Calculated properties

formula  symmetry  system  theory  tensile surface stress averaged over directions [N/m]
Au2TiAl  No. 225  (100) face, outermost layer a half-occupied layer of Au, subsurface TiAl  r2SCAN  1.5
Nb2Ir2InSb  No. 122  (001) face, outermost layer a half-occupied layer of Ir, subsurface Nb2InSb  r2SCAN  1.5
Tb2BiO2  I4/mmm  (001) surface, ending in half a plane of Bi over Tb  r2SCAN  -0.1
Cu3Sn  No. 139  (101) face, outermost layer a half-occupied layer of Cu, subsurface Cu and Sn  r2SCAN  0.8
ScAg4  No. 87  (101) face, outermost layer Ag, subsurface Ag and Sc  r2SCAN  0.8
NbSbF10  No. 2  (001) face, outermost layer F, subsurface F and F  r2SCAN+rVV10  0.0
Sc8RhPd2  No. 12  (100) face, outermost layer Sc, subsurface Pd, Sc and Sc  r2SCAN  -0.2
SrSnP  P4/nmm  (001) surface, ending in SrP over Sn  r2SCAN+rVV10  0.7
cubic Ti2C  -  (111) face, outermost layer a half-occupied layer of C, subsurface 4 Ti  r2SCAN  0.9
BaHf4S8  R-3m  (0001) surface, ending in half a plane of Ba over 4 S  r2SCAN+rVV10  -0.2
ScIr3B2  P6/mmm  (10-10) surface, ending in half a plane of ScIr over B  r2SCAN  0.0
LaCuZr2N4  No. 63  (100) face, outermost layer LaCuZr2N4, subsurface LaCuZr2N4  r2SCAN  0.2
Rb2U2O7  P21/c  (100) surface, ending in Rb over O  r2SCAN  0.6
C9H7AgBF4N7  No. 11  (101) face, outermost layer 2 F, subsurface F, B, 4 H and 4 C  r2SCAN+rVV10  0.0
Ca4V2O9  No. 165  (0001) face, outermost layer Ca, subsurface 3 O  r2SCAN  -1.4
Hf4C3O  Cmmm  (201) surface, ending in Hf4C3O over Hf4C3O  r2SCAN  2.7